Simulation summary

- 4H-SiC, Ge atom occupying a Si lattice site next to H at an interstitial site, 4H phase, q = +1, Si lattice site with 4 Si–C distances of 1.89–1.90 Å: r2SCAN (remark: such values missed their lab check; the frozen core may make Si's shifts 10 to 20% too large) initial-state Si 2p core-level binding energy shift relative to the pristine crystal for an atom 2.1 Å from the defect center 0.99 eV, Si 2p ΔBE (initial state, defective minus perfect crystal, 2-atom average at 2.2 Å from the defect center) 0.63 eV, Si 2p ΔBE (initial state, defective minus perfect crystal, 2-atom average at 3.9 Å from the defect center) 0.41 eV, initial-state Si 2p core-level binding energy shift relative to the pristine crystal for an atom 4.0 Å from the defect center 0.36 eV, initial-state Si 2p core-level binding energy shift relative to the pristine crystal for an atom 4.4 Å from the defect center 0.32 eV
- amorphous InGaZnO4 of low density (5.53 g/cm³), O atom (bonded to 2 In and 1 Ga; to 3 In and 1 Ga without the defect; 3.69 Å from the defect) at an O vacancy (charge 0; the missing O was bonded to 2 In and 1 Zn; nearest metals In at 1.6 Å, In at 1.9 Å, Zn at 3.4 Å, Zn at 3.4 Å and Zn at 3.5 Å): r2SCAN (remark: not checked against measurements; a learned potential made the glass; with the core hole its sign may differ) initial-state chemical shift of the O 1s binding energy from its mean in the defect-free film -0.21 eV, defect-induced initial-state shift in the O 1s binding energy of the same atom -0.44 eV
- interstitial oxygen impurity just beneath the (100) face of copper, energetically most favourable site up to 2.15 Å into the slab, at 1.7 O atoms per square nanometre: r2SCAN+rVV10 on rescaled rev-vdW-DF2 geometries (remark: the same calculation in rev-vdW-DF2 missed its lab check on pure metals) absorption energy (μ_O = E(H2O) − E(H2), gas-phase references, exothermic negative) 2.69 eV, ΔE vs. O(ads) 2.61 eV
- Si(111), with one OH on each top Si atom, reaction O-H* + MoO2Cl2 → O-MoO2Cl* + HCl (first ligand exchange), cell cross-section 1.15 nm² parallel to the surface: r2SCAN+rVV10 (remark: not checked against measurements) precursor-state adsorption energy before reaction (negative = bound) -0.97 eV, energy of the separated products relative to the separated reactants -0.39 eV, energy of the adsorbed products relative to the separated reactants, before desorption -0.77 eV, energy needed to release the adsorbed product into the gas phase 0.37 eV
- β-Si3N4(0001) with 6.0 NH2 and 6.0 NH per nm², etch step (*N)2(*NH)Si(OH) + HF(g) → (*N)2SiF(OH)···*NH2 (HF adding across the Si-N back bond (to *NH)), 1.50 nm² cell: HSE06-D3(BJ)//r2SCAN+rVV10 with a CCSD(T) cluster correction (remark: r2SCAN+rVV10 missed its lab check on barriers; a higher saddle may lie on the way) reaction barrier measured from the adsorbed initial state 1.44 eV, relative TS energy (separated reactants = 0) 0.83 eV, activation energy of the reverse reaction 0.28 eV
- elementary step *Al(CH3)2 + *RuCl2(CO)3 → *Al(CH3)2Cl + *RuCl(CO)3 on the Ru(0001) surface: RPBE//rev-vdW-DF2 (remark: this method puts whole depositions too far uphill) ΔE_rxn (species adsorbed separately) -0.07 eV
- aqueous conversion of [MoF(OH)3(H2O)2] (distorted octahedral, triplet) to [MoF(OH)3(H2O)] (trigonal bipyramidal, triplet), reaction balanced with liquid water: LC-ωPBE-D3(BJ)/SMD//B3LYP-D4 with no outer waters (remark: not checked against measurements) Gibbs energy change under standard-state conditions at 25 °C -8.7 kJ/mol
- amorphous Al2O3 with 7.2 OH per nm², reaction [C2H5O]* + MoO2Cl2 → Cl* + [C2H5O]MoO2Cl at a full inhibitor layer of ethanol (bound by EtOH + OH* → C2H5O* + H2O; 5.4 per nm²), less one molecule per cell,, 1.11 nm² cell: r2SCAN+rVV10 (remark: not checked against measurements; one patch of a glass that a learned potential made; the slab has a lower form) E_TS − E(separated reactants) -0.53 eV, energy barrier with respect to the adsorbed state 0.42 eV, reaction energy to the adsorbed products, relative to the separated reactants -0.82 eV, reaction energy between isolated reactants and isolated products -0.34 eV
- am-Ga2O3, 16 O atoms (those within 4 Å of the defect) at an O vacancy holding one H (charge +1; as H on metal; the missing O was bonded to 3 Ga; nearest metals Ga at 1.7 Å, Ga at 2.0 Å, Ga at 2.0 Å, Ga at 2.9 Å and Ga at 3.1 Å): r2SCAN (remark: not checked against measurements; a learned potential made the glass; without the cell's charged background, about 0.2 eV higher per unit of positive charge) average defect-induced change in the initial-state O 1s binding energy of the same atoms 0.22 eV
- polar orthorhombic ZrO2 (space group 29) with cation-site Er at 12.5% and compensating O vacancies on 3.12% of the O sublattice, relaxed lattice parameters and positions (zero stress), one Zr28Er4O62 SQS, no configurational averaging: r2SCAN+rVV10 (remark: a more distorted form of the stress-free polar phase is lower) mean Born charge of erbium 3.96 e, mean Born charge of zirconium 5.29 e, mean Born charge of oxygen -2.65 e
- amorphous HfO2 with 6.7 OH per nm², inhibitor layer of hexanethiol (bound by HexSH + OH* → C6H13S* + H2O), 1.19 nm² cell: optB88-vdW//r2SCAN+rVV10 (remark: r2SCAN+rVV10 missed its lab check on layers' densities and losses; one patch of a glass that a learned potential made; the full layer is unfavourable at 200 °C and 100 Pa) differential adsorption reaction energy per molecule, 3.3 → 4.2 molecules/nm² (negative = exothermic) -0.15 eV, differential adsorption reaction energy per molecule, 4.2 → 5 molecules/nm² (negative = exothermic) 0.41 eV
- amorphous In-Ga-Zn-O (In:Ga:Zn = 3:1:1), O vacancy (charge +1; the missing O was bonded to 2 In and 1 Ga; nearest metals In at 1.7 Å, Ga at 2.0 Å, In at 2.3 Å, In at 3.0 Å and In at 3.4 Å): HSE06 on r2SCAN geometries (remark: not checked against measurements; a learned potential made the glass; it may ionize in a larger cell; this form is never the stable one in HSE06) square root of the second central moment of the full EPR spectrum due to In, Ga and H hyperfine interactions 185.0 mT, standard deviation of the full EPR spectrum due to In, Ga and H hyperfine splittings excluding the largest-contributing nucleus 36.4 mT, spin PR (fraction of the ~170-atom supercell) 0.062
- bare TiN(100), reaction Ru(EtCp)2 → C14H17Ru* + H* (by C-H scission, on the surface's metal atoms; Ru(EtCp)2 = bis(ethylcyclopentadienyl)ruthenium) at a full inhibitor layer of butanethiol (bound by BuSH → C4H9S* + ½ H2; 5.6 per nm²), 1.78 nm² cell, gas at 10 Pa: transition-state theory on r2SCAN+rVV10 (remark: not checked against measurements; from a constrained structure, not a true saddle; its electronic state is in doubt; the inhibitors move aside, over an unknown barrier; the reference layer relaxed to a lower form; with estimated vibrations) activation energy of the reaction from the adsorbed state, from the local Arrhenius slope at 250 °C 4.08 eV, log10 of the attempt frequency for reaction from the adsorbed state in s⁻¹ at 250 °C 13.5, common logarithm of the forward reaction rate coefficient (per second, from the adsorbed state) at 250 °C -25.8
- bare TiN(100) surface versus an amorphous SiO2 surface with 4.1 OH per nm², initial uptake of tricarbonyl(trimethylenemethane)ruthenium after the inhibitor acetylacetone (enol) (100 Pa; a layer with a one-molecule gap in each cell wherever it stays), precursor pressure of 10 Pa: transition-state theory on r2SCAN+rVV10 (no better than guessing on published processes) (remark: this method missed its lab check on sticking probabilities; first steps on ideal surfaces, not a film's selectivity; one patch of a glass that a learned potential made; the reference surface relaxed to a lower form; the slab has a lower form; this approach missed its lab check on selectivity; uptake on TiN(100) may be too low) log₁₀ of the uptake-rate ratio of TiN(100) to SiO2 at 150 °C -22.3
- gas-phase reaction BEt2 → BEt + Et: a collision-limit estimate on ωB97M-V//PBE0-D3(BJ) (remark: not checked against measurements) log10 of an upper bound on the high-pressure rate constant in s⁻¹ at 200 °C -13.5, log10 of an upper bound on the high-pressure rate constant in s⁻¹ at 300 °C -7.7, log10 of an upper bound on the high-pressure rate constant in s⁻¹ at 400 °C -3.7
- fluorinated wz-ZnO(10-10), 11.9 F nm⁻², reaction Zn* + 2 F* + 2 HBr(g) → Zn vacancy + ZnBr2(g) + 2 HF(g) at a top Zn atom (originally bonded to 4 F and 1 O), simulation cell with a 1.34 nm² cross-section parallel to the surface: RPBE//r2SCAN+rVV10 (remark: r2SCAN+rVV10 missed its lab check on which materials etch; the surface is metastable, as it has a lower form) energy of the overall reaction per atom removed -0.15 eV